Calculated properties

bare Mo(110), reaction MoCl5 → MoCl4* + Cl* at a full inhibitor layer of ethanol (bound by EtOH → C2H5O* + ½ H2; 5.9 per nm²), 1.54 nm² cell, gas at 10 Pa by transition-state theory on r²SCAN+rVV10 (remark: not checked against measurements; an upper limit; other bonds change too; the adsorbed precursor is ionized, so this holds only at about one per cell; the inhibitors move aside, over an unknown barrier; with estimated vibrations) → log₁₀ of the net reaction rate per surface site (s⁻¹) at 250 °C, side reactions ignored 4.1, log₁₀ of the net reaction rate per surface site (s⁻¹) at 400 °C, side reactions ignored 4.1, log₁₀ of the net reaction rate per surface site (s⁻¹) at 550 °C, side reactions ignored 4.0